Computed values

crystal & symmetry & method & remark & theoretical band gap [eV] \\
\hline
monoclinic La$_5$Nb$_2$O$_{12}$ & C2/m & HSE06 & - & 1.9 \\
LuOsH₅ & Cmcm, No. 63 & HSE06 & - & 2.6 \\
tetragonal LaAgSbH & P4/nmm & HSE06 & - & 0.0 \\
monoclinic Na$_3$ScPu$_2$Te$_6$ & C2/m & HSE06 & - & 1.7 \\
SnSO4 & P-1 & r2SCAN+rVV10 & - & 4.1 \\
orthorhombic CsCaCuF$_6$ & Imma & HSE06 & - & 3.8 \\
monoclinic HfO(SO$_4$) & C2/c & HSE06 & - & 6.3 \\
vacancy-ordered double perovskite Rb2TiCl6 & Fm-3m & HSE06 & - & 3.5 \\
K3FeV2O8 & P-3m1 & HSE06 & - & 3.3 \\
C5H6CoO4 & P2/c & r2SCAN+rVV10 & - & 2.5 \\
C7H8CuN4S2 & P-1 & HSE06 & - & 2.2 \\
orthorhombic SrPbSiO$_4$ & P2$_1$2$_1$2$_1$ & HSE06 & - & 5.0 \\
rhombohedral CaCdSbI & R-3m & HSE06 & - & 1.4 \\
tetragonal GaOsO$_4$ & I4$_1$md & HSE06 & - & 1.3 \\
orthorhombic YScPt$_4$Si$_2$ & Amm2 & r2SCAN & - & 0.0 \\
tetragonal Rb$_3$MnF$_5$ & I4/mcm & HSE06 & - & 5.3 \\
monoclinic MgV$_2$I$_6$ & C2/m & HSE06 & - & 3.7 \\
orthorhombic Ba$_2$AlCrTe$_5$ & Cmc2$_1$ & r2SCAN+rVV10 & - & 0.5 \\
cubic Na$_2$Mg$_2$F$_7$ & Fd-3m & HSE06 & - & 0.0 \\
ZnN2H4Te & P21 & HSE06 & - & 3.4 \\
monoclinic Ba$_5$P$_5$I$_3$ & C2/m & HSE06 & - & 0.0 \\
C38H20N4O2 & P-1 & HSE06 & - & 1.3 \\
monoclinic LaY$_5$Se$_6$ & C2/m & HSE06 & - & 0.0 \\
tetragonal NaNd(SeO$_4$)$_2$ & I-4m2 & r2SCAN & 4f levels left out & 4.5 \\